Q: What does r2SCAN give for La3CoSiS7 (P63, #173)?
A: The largest sphere-integrated spin magnetisation is 1.87 Bohr magnetons, the avg. spin splitting (VBM − 1 eV to VBM) is 0.003 eV, the average spin splitting in the lowest 1 eV of unoccupied states is 0.006 eV and the energy difference E_non-AM − E_AM between the most stable non-altermagnetic and altermagnetic orders is 0.0 meV per magnetic atom.

Q: What does r2SCAN+rVV10 give for patronite vanadium tetrasulfide (C2/c, #15)?
A: The largest sphere-integrated spin magnetisation is 0.96 Bohr magnetons and the energy difference E_non-AM − E_AM between the most stable non-altermagnetic and altermagnetic orders is -53 meV per magnetic atom.